{"formula": "interstitial H near the interface of amorphous Al2O3 on ZnO(11-20)", "case": "in ZnO, 0.8 Å from interface 1, +1 charge state attached to 1 O, -1 charge state attached to 2 Zn", "xc": "HSE06 hybrid DFT", "remark": "one site in one model; one charge is only metastable; not converged with the cell's size; its depth differs with its charge; this method missed its lab check", "defect transition level (+1/0) above E_V of ZnO [eV]": 5.13, "depth of the (+1/0) level below the ZnO conduction band minimum [eV]": -2.61, "E_t − E_v (+1/0), a-Al₂O₃ [eV]": 4.86, "E_CBM(a-Al₂O₃) − ε(+1/0) [eV]": 0.58, "defect transition level (+1/-1) above E_V of ZnO [eV]": 3.25, "depth of the (+1/-1) level below the ZnO conduction band minimum [eV]": -0.73}